Formula, Space group, Functional, Result
La-Pt-Al compound LaPtAl, Pnma, r²SCAN, surface energy γ of the lowest-energy face in its most stable termination 0.89 J/m2; work function of the most stable termination of the lowest-energy surface 2.61 eV
manganese tungsten oxide (MnWO₄), P2/c, r2SCAN+rVV10, surface energy γ of the lowest-energy face in its most stable termination 0.73 J/m2